ordered TiGe0.25Si1.75 (space group P-1, no. 2)
functional: r²SCAN
ΔEf: -0.52 eV/atom

Ag4Pd4YLu (space group Amm2, no. 38)
functional: r²SCAN
ΔEf: -0.58 eV/atom